Calculated properties

* K2CuVSe4 in Fddd: r2SCAN+rVV10 formation energy -1.04 eV per atom
* Y2Rh2Bi in P4/mbm: r²SCAN formation energy -0.78 eV per atom
* Cs3MgH5 in I4/mcm: r²SCAN formation energy -0.32 eV per atom
* Y3Ir2Si4 in C2/m: r²SCAN formation energy -1.01 eV per atom
* CsK2In3Cl6 in C2/m: r2SCAN+rVV10 formation energy -1.60 eV per atom
* Y6InS4 in Cmcm: r²SCAN formation energy -1.81 eV per atom
* Cu2InCl6 in C2/c: r2SCAN+U+rVV10 formation energy -0.96 eV per atom
* LiGdPt4 in F-43m: r²SCAN formation energy -0.93 eV per atom